Computed values

crystal & symmetry & functional & result \\
\hline
Ni$_2$FeGe & P4/mmm & DFT (r2SCAN) & interband imaginary permittivity ε″ at 0.5 eV 58; interband imaginary permittivity ε″ at 0.75 eV 54; interband imaginary permittivity ε″ at 1 eV 53; interband imaginary permittivity ε″ at 1.25 eV 45; interband imaginary permittivity ε″ at 1.5 eV 44; interband imaginary permittivity ε″ at 2 eV 36 \\
Y$_6$Sb$_2$Te$_3$S & C2/m & r2SCAN+rVV10 & interband imaginary permittivity ε″ at 0.5 eV 44; interband imaginary permittivity ε″ at 0.75 eV 31; interband imaginary permittivity ε″ at 1 eV 18; interband imaginary permittivity ε″ at 1.25 eV 12; interband imaginary permittivity ε″ at 1.5 eV 6.8; interband imaginary permittivity ε″ at 2 eV 5.4 \\
Mg$_3$Sc$_2$TaN$_6$ & C2/m & DFT (r2SCAN) & interband imaginary permittivity ε″ at 0.5 eV 20; interband imaginary permittivity ε″ at 0.75 eV 10; interband imaginary permittivity ε″ at 1 eV 4.1; interband imaginary permittivity ε″ at 1.25 eV 2.9; interband imaginary permittivity ε″ at 1.5 eV 2.3; interband imaginary permittivity ε″ at 2 eV 1.3 \\
La$_3$ThPa$_2$N$_6$ & C2/m & DFT (r2SCAN) & interband imaginary permittivity ε″ at 0.5 eV 66; interband imaginary permittivity ε″ at 0.75 eV 36; interband imaginary permittivity ε″ at 1 eV 19; interband imaginary permittivity ε″ at 1.25 eV 13; interband imaginary permittivity ε″ at 1.5 eV 9.7; interband imaginary permittivity ε″ at 2 eV 6.3 \\
SrPdGa & Pbcm & DFT (r2SCAN) & interband imaginary permittivity ε″ at 3 eV 6.3; interband imaginary permittivity ε″ at 5 eV 5.4 \\
La2PtAuZn4 & Amm2 & DFT (r2SCAN) & interband imaginary permittivity ε″ at 0.5 eV 72; interband imaginary permittivity ε″ at 0.75 eV 47; interband imaginary permittivity ε″ at 1 eV 34; interband imaginary permittivity ε″ at 1.25 eV 26; interband imaginary permittivity ε″ at 1.5 eV 18; interband imaginary permittivity ε″ at 2 eV 19 \\
Sc$_2$Rh$_3$Pt$_3$ & Pmmm & DFT (r2SCAN) & interband imaginary permittivity ε″ at 0.5 eV 28; interband imaginary permittivity ε″ at 0.75 eV 41; interband imaginary permittivity ε″ at 1 eV 44; interband imaginary permittivity ε″ at 1.25 eV 40; interband imaginary permittivity ε″ at 1.5 eV 37; interband imaginary permittivity ε″ at 2 eV 17 \\
Er$_2$Mg & I4/mmm & DFT (r2SCAN) & interband imaginary permittivity ε″ at 3 eV 9.4; interband imaginary permittivity ε″ at 5 eV 4.7 \\
BaNb$_4$O$_6$ & P4/mmm & DFT (r2SCAN) & interband imaginary permittivity ε″ at 3 eV 12; interband imaginary permittivity ε″ at 5 eV 6.3 \\
ScMgNiZn & F$\bar{4}$3m & DFT (r2SCAN) & interband imaginary permittivity ε″ at 3 eV 11; interband imaginary permittivity ε″ at 5 eV 5.9 \\
CrRuO4 & Cmmm & r2SCAN+U & interband imaginary permittivity ε″ at 3 eV 3.7; interband imaginary permittivity ε″ at 5 eV 4.4 \\
SrPt$_2$SnGe & P4/nmm & DFT (r2SCAN) & interband imaginary permittivity ε″ at 0.5 eV 42; interband imaginary permittivity ε″ at 0.75 eV 36; interband imaginary permittivity ε″ at 1 eV 36; interband imaginary permittivity ε″ at 1.25 eV 27; interband imaginary permittivity ε″ at 1.5 eV 22; interband imaginary permittivity ε″ at 2 eV 15 \\
Th$_3$PaSe$_4$ & I4/mmm & r2SCAN+rVV10 & interband imaginary permittivity ε″ at 0.5 eV 97; interband imaginary permittivity ε″ at 0.75 eV 68; interband imaginary permittivity ε″ at 1 eV 46; interband imaginary permittivity ε″ at 1.25 eV 26; interband imaginary permittivity ε″ at 1.5 eV 17; interband imaginary permittivity ε″ at 2 eV 7.1 \\
CaLaAl & P6$_3$/mmc & DFT (r2SCAN) & interband imaginary permittivity ε″ at 0.5 eV 30; interband imaginary permittivity ε″ at 0.75 eV 25; interband imaginary permittivity ε″ at 1 eV 30; interband imaginary permittivity ε″ at 1.25 eV 43; interband imaginary permittivity ε″ at 1.5 eV 26; interband imaginary permittivity ε″ at 2 eV 21 \\
PtAu4 & Cmmm & DFT (r2SCAN) & interband imaginary permittivity ε″ at 0.5 eV 57; interband imaginary permittivity ε″ at 0.75 eV 32; interband imaginary permittivity ε″ at 1 eV 21; interband imaginary permittivity ε″ at 1.25 eV 16; interband imaginary permittivity ε″ at 1.5 eV 14; interband imaginary permittivity ε″ at 2 eV 13 \\
La3Au4Ge4 & C2/m & DFT (r2SCAN) & interband imaginary permittivity ε″ at 3 eV 13; interband imaginary permittivity ε″ at 5 eV 8.9 \\
Ba$_2$CaAg$_3$Sb$_4$ & P$\bar{4}$m2 & r2SCAN+rVV10 & interband imaginary permittivity ε″ at 0.5 eV 1.5; interband imaginary permittivity ε″ at 0.75 eV 2.4; interband imaginary permittivity ε″ at 1 eV 2.9; interband imaginary permittivity ε″ at 1.25 eV 3.8; interband imaginary permittivity ε″ at 1.5 eV 5.0; interband imaginary permittivity ε″ at 2 eV 9.9 \\
BaSrAuSi$_3$ & Fmmm & DFT (r2SCAN) & interband imaginary permittivity ε″ at 3 eV 12; interband imaginary permittivity ε″ at 5 eV 7.0 \\
V$_5$SiB$_2$ & I4/mcm & DFT (r2SCAN) & interband imaginary permittivity ε″ at 0.5 eV 49; interband imaginary permittivity ε″ at 0.75 eV 57; interband imaginary permittivity ε″ at 1 eV 39; interband imaginary permittivity ε″ at 1.25 eV 33; interband imaginary permittivity ε″ at 1.5 eV 29; interband imaginary permittivity ε″ at 2 eV 23 \\
LaCu$_2$Sn$_2$ & P4/nmm & DFT (r2SCAN) & interband imaginary permittivity ε″ at 0.5 eV 62; interband imaginary permittivity ε″ at 0.75 eV 26; interband imaginary permittivity ε″ at 1 eV 19; interband imaginary permittivity ε″ at 1.25 eV 17; interband imaginary permittivity ε″ at 1.5 eV 17; interband imaginary permittivity ε″ at 2 eV 19 \\
MnCo$_3$ & P$\bar{6}$m2 & DFT (r2SCAN) & interband imaginary permittivity ε″ at 0.5 eV 43; interband imaginary permittivity ε″ at 0.75 eV 37; interband imaginary permittivity ε″ at 1 eV 39; interband imaginary permittivity ε″ at 1.25 eV 42; interband imaginary permittivity ε″ at 1.5 eV 35; interband imaginary permittivity ε″ at 2 eV 24 \\
Cu$_8$Al$_2$Si & C2/m & DFT (r2SCAN) & interband imaginary permittivity ε″ at 0.5 eV 95; interband imaginary permittivity ε″ at 0.75 eV 43; interband imaginary permittivity ε″ at 1 eV 19; interband imaginary permittivity ε″ at 1.25 eV 13; interband imaginary permittivity ε″ at 1.5 eV 11; interband imaginary permittivity ε″ at 2 eV 12 \\
Nb$_3$Mo$_3$B$_4$ & Amm2 & DFT (r2SCAN) & interband imaginary permittivity ε″ at 0.5 eV 66; interband imaginary permittivity ε″ at 0.75 eV 57; interband imaginary permittivity ε″ at 1 eV 42; interband imaginary permittivity ε″ at 1.25 eV 33; interband imaginary permittivity ε″ at 1.5 eV 30; interband imaginary permittivity ε″ at 2 eV 25 \\
Ni$_2$PdSn & Fm$\bar{3}$m & DFT (r2SCAN) & interband imaginary permittivity ε″ at 3 eV 9.6; interband imaginary permittivity ε″ at 5 eV 7.1 \\
Mg$_2$PtSi & P6$_3$/mmc & DFT (r2SCAN) & interband imaginary permittivity ε″ at 3 eV 10; interband imaginary permittivity ε″ at 5 eV 8.8 \\
Zr$_3$Ti$_3$SiAs$_2$ & P$\bar{6}$2m & DFT (r2SCAN) & interband imaginary permittivity ε″ at 0.5 eV 37; interband imaginary permittivity ε″ at 0.75 eV 36; interband imaginary permittivity ε″ at 1 eV 35; interband imaginary permittivity ε″ at 1.25 eV 33; interband imaginary permittivity ε″ at 1.5 eV 41; interband imaginary permittivity ε″ at 2 eV 24 \\
Ti6RhAu & Pm-3 & DFT (r2SCAN) & interband imaginary permittivity ε″ at 0.5 eV 75; interband imaginary permittivity ε″ at 0.75 eV 61; interband imaginary permittivity ε″ at 1 eV 56; interband imaginary permittivity ε″ at 1.25 eV 54; interband imaginary permittivity ε″ at 1.5 eV 41; interband imaginary permittivity ε″ at 2 eV 22 \\
Ca5Au5Zn2 & C2/m & DFT (r2SCAN) & interband imaginary permittivity ε″ at 0.5 eV 80; interband imaginary permittivity ε″ at 0.75 eV 52; interband imaginary permittivity ε″ at 1 eV 35; interband imaginary permittivity ε″ at 1.25 eV 25; interband imaginary permittivity ε″ at 1.5 eV 15; interband imaginary permittivity ε″ at 2 eV 8.3 \\
La$_4$Rh$_2$Pd$_5$ & P2/m & DFT (r2SCAN) & interband imaginary permittivity ε″ at 0.5 eV 49; interband imaginary permittivity ε″ at 0.75 eV 31; interband imaginary permittivity ε″ at 1 eV 20; interband imaginary permittivity ε″ at 1.25 eV 19; interband imaginary permittivity ε″ at 1.5 eV 20; interband imaginary permittivity ε″ at 2 eV 19 \\
Ba$_3$AlGe$_3$ & Imm2 & DFT (r2SCAN) & interband imaginary permittivity ε″ at 3 eV 14; interband imaginary permittivity ε″ at 5 eV 6.4 \\
Hf2ZrAgN & P4/mmm & DFT (r2SCAN) & interband imaginary permittivity ε″ at 0.5 eV 0.82; interband imaginary permittivity ε″ at 0.75 eV 6.8; interband imaginary permittivity ε″ at 1 eV 24; interband imaginary permittivity ε″ at 1.25 eV 23; interband imaginary permittivity ε″ at 1.5 eV 19; interband imaginary permittivity ε″ at 2 eV 22 \\
BaCoAl4Si2 & P4/mmm & DFT (r2SCAN) & interband imaginary permittivity ε″ at 0.5 eV 50; interband imaginary permittivity ε″ at 0.75 eV 36; interband imaginary permittivity ε″ at 1 eV 28; interband imaginary permittivity ε″ at 1.25 eV 24; interband imaginary permittivity ε″ at 1.5 eV 20; interband imaginary permittivity ε″ at 2 eV 23 \\